## RuCoSbO6 [P4_2nm]
r2SCAN+U results
cell volume per atom: 11 A^3/atom

## PdCoTl2Cl6 [Fm-3m]
r2SCAN+U results
mass per unit volume: 5.44 g/cc
energy above the lowest-energy combination of other phases: 55 meV atom⁻¹